Computed values

HSE06 predicts that S_O (site 3 of 3) in La2ZnTiO6 (lanthanum zinc titanate) in No. 14 (on 1 of 24 sublattice sites) has an energy of substitution of 3.66 eV.